Compound  Space group  Case  Method  E_surf [J/m²]
hexagonal CaIn2 (0001)  P63/mmc, hexagonal  outermost layer half a layer of Ca, subsurface In  r2SCAN  0.90
orthorhombic SrSi6N8 (010)  Imm2, orthorhombic  outermost layer 2 N, subsurface N  r2SCAN  2.42
hexagonal ScNiSn (10-10)  P-62m, hexagonal  outermost layer Sc, subsurface Ni  r2SCAN  1.58
orthorhombic magnesium diselenite (001)  Pbcn, orthorhombic  outermost layer Se, subsurface O  r2SCAN  0.31
monoclinic BaAuScTe3 (10-1)  P21/m, monoclinic  outermost layer Ba, subsurface Te  r2SCAN+rVV10  0.59
monoclinic Lu2WO6 (001)  P2/c, monoclinic  outermost layer half a layer of Lu, subsurface 2 O  r2SCAN  1.30
trigonal Ba2MgH6 (01-11)  P-3m1, trigonal  outermost layer 2 H, subsurface H  r2SCAN  0.50
rhombohedral rubidium hexafluoroantimonate (10-11)  R-3, rhombohedral  outermost layer half a layer of Rb, subsurface F  r2SCAN  0.23
rock-salt yttrium monoarsenide (111)  -  outermost layer half a layer of Y, subsurface As  r2SCAN  1.84
cubic ScNi2 (100)  Fd-3m, cubic  outermost layer half a layer of Ni, subsurface Sc  r2SCAN  2.12
tetragonal CeCo2Si2 (101)  I4/mmm, tetragonal  outermost layer Si, subsurface Co  r2SCAN  1.98
Mn3As  Cmcm  (010) surface, ending in Mn over As  r2SCAN  0.88
BaAl4S7  Pmn21  (110) surface, ending in S over Ba  r2SCAN  0.65
orthorhombic Sr2ScAlSe5 (010)  Cmc21, orthorhombic  outermost layer half a layer of Se, subsurface Se  r2SCAN+rVV10  0.58
6-manganese tetraphosphide (001)  P-1, triclinic  outermost layer P, subsurface P and Mn  r2SCAN  1.01
hexagonal TmCuGe (10-10)  P63/mmc, hexagonal  outermost layer half a layer of Tm, subsurface CuGe  r2SCAN  1.84
orthorhombic nickel monosilicide (001)  Pnma, orthorhombic  outermost layer Si, subsurface Ni  r2SCAN  1.91
trigonal AgScP2S6 (0001)  P-31c, trigonal  outermost layer 3 S, subsurface P  r2SCAN+rVV10  0.14
rhombohedral Zr5C4N (10-11)  R-3m, rhombohedral  outermost layer half a layer of N, subsurface Zr  r2SCAN  3.40
triclinic NdCuW2O8 (-111)  P-1, triclinic  outermost layer O, subsurface O and O  r2SCAN  0.53
monoclinic sodium metastannate (13-3)  C2/c, monoclinic  outermost layer O, subsurface Na2SnO  r2SCAN  0.81
monoclinic SrSiN2 (110)  P21/c, monoclinic  outermost layer N, subsurface Si, N and Sr  r2SCAN  1.22
triclinic CaSi2B2O8 (1-10)  P-1, triclinic  outermost layer 2 B, subsurface CaO4  r2SCAN  0.66
Ca2MnAl2Si3O12(OH)  P21/m  (100) surface, ending in Ca over O, O and O  r2SCAN+U  1.49
NaCl-type strontium sulphide (100)  -  outermost layer SrS, subsurface SrS  r2SCAN+rVV10  0.57
tetragonal YPt3P (100)  P4mm, tetragonal  outermost layer half a layer of YPt, subsurface Pt2P  r2SCAN  1.72
monoclinic YAsP4 (10-1)  P21/m, monoclinic  outermost layer As (out of YAs), subsurface Y (out of YAs) and 2 P  r2SCAN  0.77
monoclinic AgCuTiTe3 (20-1)  C2/m, monoclinic  outermost layer Te, subsurface Te and TiTe  r2SCAN+rVV10  0.26
orthorhombic CaNb2O4 (010)  Pbcm, orthorhombic  outermost layer Ca, subsurface 4 O  r2SCAN  1.36
orthorhombic ordered Ba0.75Sr0.25O (130)  Cmmm, orthorhombic  outermost layer half a layer of BaSr, subsurface O  r2SCAN  0.73
orthorhombic molybdenum hemicarbide (001)  -  outermost layer Mo, subsurface C  r2SCAN  3.35
tetragonal PbTe3 (100)  P4/nmm, tetragonal  outermost layer PbTe3, subsurface PbTe3  r2SCAN+rVV10  0.38